crystal & symmetry & case & method & result \\
\hline
Ca2VO4Cl & Pbcm & - & G₀W₀@r2SCAN, before the exciton & calculated band gap by G0W0, before the exciton 6.32 eV \\
FeCdF4 & #15 & start: HSE06 & G₀W₀@HSE06 & band gap by G0W0 from HSE06 3.82 eV; least direct gap within one spin by G0W0 from HSE06 4.13 eV; splitting of the conduction edge between the spins by G0W0 from HSE06 0.21 eV; splitting of the valence edge between the spins by G0W0 from HSE06 2.26 eV \\
CsCr2F6 & C2/m & - & r2SCAN+U & density 4.04 g/cm³; energy above competing phases -2 meV/atom \\
InPt5EuP2 & #123 & - & r2SCAN & formation energy -0.78 eV/atom \\
brannerite-type CdV2O6 & C2/m & - & PBEsol & share of the other modes' expansion at 300 K that stiffening modes cancel, by PBEsol 3 % \\
SnCuNaSe2 & #129 & - & HSEsol & calculated band gap 0.54 eV \\
BiNi2LaAs & #129 & - & r2SCAN & volume 19.6 Å³/atom \\
TiHfSc & #59 & - & r2SCAN & density 7.06 g/cm³; cohesive energy 4.98 eV/atom; states at Fermi level 0.84 per eV per atom \\
ScYCs2O4 & #36 & - & PBE & formation energy -2.63 eV/atom \\
NiCuS6 & #34 & - & r2SCAN+rVV10 & formation energy -0.20 eV/atom \\
AgBiTe2 & P21/m & - & r2SCAN+rVV10 & magnetic moment 0.00 μB/atom \\
VCsTeO6 & #74 & - & r2SCAN & magnetic moment 0.00 μB/atom \\
Tl2MgNiCl6 & P4/mmm & - & r2SCAN+rVV10 & volume 23.0 Å³/atom \\
Li2PtO6H6 & #5 & - & r2SCAN+rVV10 & magnetic moment 0.00 μB/atom \\
InPt2Na2 & #127 & - & r2SCAN & formation energy -0.36 eV/atom \\
lithium hexachloroindate (Li3InCl6) & #1 & - & r2SCAN+rVV10 & formation energy -1.83 eV/atom \\
Co3YB & #221 & - & r2SCAN & density 7.41 g/cm³; energy above competing phases 149 meV/atom; cohesive energy 5.06 eV/atom; states at Fermi level 0.51 per eV per atom \\
CrAlNiO4 & #74 & - & r2SCAN+U & bulk modulus 221 GPa \\
BiSrO2Br & #65 & - & r2SCAN+rVV10 & magnetic moment 0.00 μB/atom \\
Fe4Mn2BP2 & #38 & - & PBE & volume 10.7 Å³/atom \\
CaNiO3 & R-3 & - & r2SCAN+U & magnetic moment 0.00 μB/atom \\
Mn7YO12 & #204 & - & r2SCAN+U & magnetic moment 1.40 μB/atom \\
CuMnO4 & Cmcm & - & r2SCAN & density 4.43 g/cm³; energy above competing phases 111 meV/atom; cohesive energy 4.24 eV/atom; states at Fermi level 0.15 per eV per atom \\
LaCo2 & R3m & - & r2SCAN & density 8.49 g/cm³; cohesive energy 4.39 eV/atom; states at Fermi level 0.53 per eV per atom \\